Calculated properties

InAsO2 in R-3m, on the lattice of InScO2 by SevenNet-l3i5 (machine-learned potential) → lowest ω_opt(Γ) (< 0 if imaginary) -145.2 cm-1
L21 GeNi2Zn by SOGGA → V/N 11.6 Å³ per atom
PdAgZn2 in Fm-3m by revTPSS → V/N 14.2 Å³ per atom
monoclinic As2Fe2O7 in #12 by optB86b-vdW → total magnetic moment per atom 0.73 μB/atom
monoclinic AsCaMgN3 in #4 by DFT-PBEsol → longitudinal acoustic velocity (polycrystalline average) 7.279 km/s, transverse wave speed c_T in a polycrystalline solid 3.920 km/s, θ_D^el 549.0 K
tetragonal ordered In0.5Ga0.5Sb in #115, under +1.8% shear between [110] and [001] by PET-MAD-S 1.6 (machine-learned potential) → lowest ω_opt(Γ) (< 0 if imaginary) 41.25 cm-1
orthorhombic ordered Ta0.2Nb0.8N in #38 by DFT-PBEsol → N(E) within ~0.2 eV of E_F 0.110 states/eV per atom, G_H 232.7 GPa, Hill-averaged Young's modulus 569.2 GPa, polycrystalline Poisson's ratio ν (Hill average) 0.223, longitudinal acoustic velocity (polycrystalline average) 8.202 km/s, transverse wave speed c_T in a polycrystalline solid 4.896 km/s
orthorhombic ordered Hf0.5Ti0.5Ni3 in #65 by DFT-PBEsol → theoretical bandgap energy 0.00 eV
monoclinic ordered Sn0.375Si0.125Ge0.5 in #6 by DFT-HSE06 → N(E) within ~0.4 eV of E_F 0.029 states/eV per atom, energy of mixing ΔE_mix (reference states: SnGe and SiGe, both in space group Pmna) 28.69 meV/atom
NbAu in Cmme by BLYP → N(E) within ~0.2 eV of E_F 0.630 states/eV per atom, Fermi-surface average of v_F 4.837 10⁵ m/s
PdCu2Al3 in P4/mmm by WC → enthalpy of formation -0.41 eV/atom
MoW3Te8 in P-6m2 by rev-vdW-DF2 → V/N 29.0 Å³ per atom
PdAuCu in I4mm by DFT-r2SCAN → V/N 14.6 Å³ per atom
In4N3As in P3m1 by DFT-HSE06 (remark: doubtful: it includes the strain energy of another functional's geometry) → enthalpy of formation 0.14 eV/atom
rhombohedral O12WY6 in #148 by PET-MAD-S 1.6 (machine-learned potential) (remark: without LO-TO splitting) → top zone-centre optical mode 785 cm-1
YbCd2Sb2 in P-3m1 by DFT-PBEsol → enthalpy of formation -0.42 eV/atom
tetragonal Al2PdRu in #123 by DFT-PBEsol → K_0 200 GPa
monoclinic Br4Cl2CsLiSn in #5 by DFT-r2SCAN → lowest ω_opt(Γ) (< 0 if imaginary) 27.26 cm-1, ⟨ε_∞⟩ 2.776, static refractive index n(0) averaged over directions 1.666
tolovkite (IrSbS) in P213 by PET-OMAD-S (machine-learned potential) (remark: without LO-TO splitting) → top zone-centre optical mode 356 cm-1
tetragonal ordered NaMgAs0.5Sb0.5 in #99 by MS2 → theoretical bandgap energy 1.11 eV
WRu in P-1 by DFT-r2SCAN → room-temperature resistivity 19.8 μΩ cm
orthorhombic AuCuMnPt in #47 by DFT-r2SCAN → total magnetic moment per atom 0.00 μB/atom
ZrSnO4 in Pc by DFT-r2SCAN → enthalpy of formation -2.77 eV/atom
tetragonal Au3HgTa4Zr4 in #107 by DFT-HSE06 → theoretical bandgap energy 0.00 eV